ZnAuRuZr (I-4m2, tetragonal) / TM (remark: doubtful: it includes the strain energy of another functional's geometry) / ΔE_f -0.37 eV atom⁻¹
Al3CuNiRu (P4mm, tetragonal) / rev-vdW-DF2 / ΔE_f -0.54 eV atom⁻¹
Cd6STe5 (P-3m1) / optB86b-vdW (remark: doubtful: it includes the strain energy of another functional's geometry) / ΔE_f -0.31 eV atom⁻¹
V2AgCuO6 (R3, rhombohedral) / LDA / ΔE_f -1.92 eV atom⁻¹
TiHfS4 (Pmn21, orthorhombic) / TPSS (remark: doubtful: it includes the strain energy of another functional's geometry) / ΔE_f -1.31 eV atom⁻¹
MgZn3Sc4 (R-3m, rhombohedral) / HSE06 (remark: doubtful: it includes the strain energy of another functional's geometry) / ΔE_f -0.31 eV atom⁻¹
NbWSSe3 (P3m1) / BEEF-vdW / ΔE_f -0.73 eV atom⁻¹
Au2PSe4 (I-42m, tetragonal) / MS1 (remark: doubtful: it includes the strain energy of another functional's geometry) / ΔE_f 0.07 eV atom⁻¹
Sc4RuIr3 (I4/mmm) / PET-OMat-S (machine-learned potential) / ΔE_f -0.93 eV atom⁻¹
Al2Ni3CuHf2 (P-4m2, tetragonal) / r2SCAN / ΔE_f -0.57 eV atom⁻¹
TiAuZnGa (Pmmm) / LDA (remark: doubtful: it includes the strain energy of another functional's geometry) / ΔE_f -0.40 eV atom⁻¹
SnSr2Ba3S6 (C2, monoclinic) / LDA (remark: doubtful: it includes the strain energy of another functional's geometry) / ΔE_f -1.92 eV atom⁻¹
GaAlSc2 (P4/mmm, tetragonal) / rev-vdW-DF2 / ΔE_f -0.53 eV atom⁻¹
Pd6Au2CdAg3 (I4mm) / TM / ΔE_f -0.13 eV atom⁻¹
CaNa2Cl4 (Cmmm, orthorhombic) / PET-OMat-S (machine-learned potential) / ΔE_f -2.23 eV atom⁻¹
Sn2AlAg3Sr6 (C2, monoclinic) / r2SCAN+D3(BJ)-ATM / ΔE_f -0.40 eV atom⁻¹
TiZrGeSi3 (C2, monoclinic) / optB88-vdW (remark: doubtful: it includes the strain energy of another functional's geometry) / ΔE_f -0.41 eV atom⁻¹
Al2Ti6O (Fm-3m, cubic) / MS-PBEl / ΔE_f -0.83 eV atom⁻¹
NiNbGe (F-43m, cubic) / LDA / ΔE_f -0.34 eV atom⁻¹
SnGeSi6 (Cm, monoclinic) / r2SCAN / ΔE_f 0.07 eV atom⁻¹
Al3RhPtRu (Amm2, orthorhombic) / HSE06 / ΔE_f -0.92 eV atom⁻¹
RbHSe (P21/m, monoclinic) / HSE06 / ΔE_f -0.78 eV atom⁻¹
Al6Pt4RhRu (I4/mmm, tetragonal) / revTPSS (remark: doubtful: it includes the strain energy of another functional's geometry) / ΔE_f -0.94 eV atom⁻¹
PdLaGeO (P4/nmm, tetragonal) / r2SCAN / ΔE_f -1.61 eV atom⁻¹
ZnRh3Ag2 (P4/mmm, tetragonal) / PBEsol / ΔE_f 0.15 eV atom⁻¹
SiGe (P3m1, trigonal) / MS-B86bl / ΔE_f 0.03 eV atom⁻¹
HgCdZnAsI3 (Pm, monoclinic) / LDA / ΔE_f -0.54 eV atom⁻¹
TaNiAs (P63/mmc) / PET-OMat-S (machine-learned potential) / ΔE_f -0.22 eV atom⁻¹
ZnCdSe2 (Cm) / PET-MAD-S 1.6 (machine-learned potential) / ΔE_f -0.80 eV atom⁻¹
Ga5InSb6 (P3m1, trigonal) / PET-OMat-S+D3(BJ) (machine-learned potential) / ΔE_f -0.06 eV atom⁻¹
WScN3 (Pmc21, orthorhombic) / rev-vdW-DF2 (remark: doubtful: it includes the strain energy of another functional's geometry) / ΔE_f -0.99 eV atom⁻¹
Cu3Ga2LaO6 (C2/m, monoclinic) / HSE06 / ΔE_f -1.70 eV atom⁻¹